Calculations on In2Ga2PSb3 (R3m) (on the lattice of In2Ga2AsSb3) with PBE yield a density of states N(E) averaged over approximately EF ± 0.2 eV of 0.092 states/eV per atom.